Crystal & Symmetry & Method & Result \\
\hline
RbMgAuS2 & Cmme & r2SCAN+rVV10 shifted to the HSE06 gap & n(0) 2.19; high-frequency dielectric constant ε$_{∞}$ 4.80; real refractive index (589 nm) 2.30; long-wavelength refractive-index anisotropy 0.090; birefringence at 589 nm 0.107; Abbe number (ν$_{d}$) 14 \\
Cs$_{3}$CeSc$_{2}$Te$_{6}$ & C2/m, #12 & r2SCAN+rVV10 shifted to the HSE06 gap & n(0) 2.42; high-frequency dielectric constant ε$_{∞}$ 5.87; real refractive index (589 nm) 2.64; long-wavelength refractive-index anisotropy 0.127; birefringence at 589 nm 0.207; direct absorption onset at α = 1 μm⁻¹ 2.99 eV \\
CaNiFeO(PO$_{4}$)$_{2}$ & Pnma, #62 & r2SCAN+U shifted to the HSE06 gap & n(0) 2.05; high-frequency dielectric constant ε$_{∞}$ 4.20; real refractive index (589 nm) 1.90; long-wavelength refractive-index anisotropy 0.209; birefringence at 589 nm 0.508; direct absorption onset at α = 1 μm⁻¹ 1.81 eV \\
Rb$_{3}$PaU$_{2}$O$_{9}$ & P$\bar{3}$m1, #164 & r2SCAN shifted to the HSE06 gap & n(0) 1.96; high-frequency dielectric constant ε$_{∞}$ 3.84; real refractive index (589 nm) 2.00; long-wavelength refractive-index anisotropy 0.000; birefringence at 589 nm 0.000; Abbe number (ν$_{d}$) 37 \\